* W3Mo3Al2 (R32), (10-10) surface, 10.1 Å film: optPBE-vdW calculated energy gap 0.0 eV
* BaSrVO4 (Cmcm): DFT-r2SCAN net magnetization 0.1 μB/atom
* FeLaF6(001) surface (Fm-3m, No. 225), 12.8 Å film: DFT-HSE06 valence band maximum below the vacuum level 9.0 eV
* Ga2MoTi3 (Cmmm, No. 65): SG4 (remark: doubtful: it includes the strain energy of another functional's geometry) enthalpy of formation -0.5 eV/atom
* FeLa (P63/mmc, No. 194), neutral Va_La, 32-atom cell: DFT-PBEsol density of states within about 0.4 eV of the Fermi energy 1.266 states/eV per atom, DOS spin polarization near EF -5.07 %, total spin moment ms of the cell 17.49 μ_B, largest atomic spin magnetic moment 1.326 μ_B
* Cu3PtCo3(11-20) surface (R3m, No. 160), 6.4 Å film: DFT-r2SCAN density of states within about 0.2 eV of the Fermi energy 0.603 states/eV per atom, DOS spin polarization near EF -42.12 %, largest atomic spin magnetic moment 2.132 μ_B
* NiRu3Y4 (I4/mmm, No. 139): DFT-PBEsol lowest ω_opt(Γ) (< 0 if imaginary) 96.73 cm-1
* Ba2Li2PSb(11-20) surface (P-6m2, No. 187), 4.7 Å film: DFT-r2SCAN electron affinity χ 1.7 eV
* Nb3S4 (P63/m, No. 176), Ti_Nb, 1 in 12: DFT-r2SCAN substitution energy E_sub -0.7 eV
* Sc5Si3 (P63/mcm), W substituting for Sc (15-fold site), 1 in 30: optB88-vdW density of states within about 0.4 eV of the Fermi energy 0.684 states/eV per atom
* HfCuScSe4 (Imma, No. 74): DFT-PBEsol calculated highest occupied to lowest unoccupied eigenvalue gap 0.000 eV
* W2IrPt (P4/mmm), (110) surface, 7.7 Å film: HSE12s calculated energy gap 0.0 eV
* InSc2YN (P4/mmm, No. 123), neutral Va_In, 30-atom cell: DFT-HSE06 density of states within about 0.4 eV of the Fermi energy 0.531 states/eV per atom
* SrBa3SeTe3 (Amm2, No. 38): DFT-HSE06 enthalpy of formation -2.1 eV/atom
* Al3InB2P6 (P3m1, No. 156), Si_Al (site 1 of 3), 1 in 9: DFT-HSE06 (remark: doubtful) total spin moment ms of the cell 0.500 μ_B, largest atomic spin magnetic moment 0.017 μ_B
* ScZr4N5 (I4/m), (110) surface, 5.1 Å film: DFT-PBEsol surface energy γ 2.4 J m-2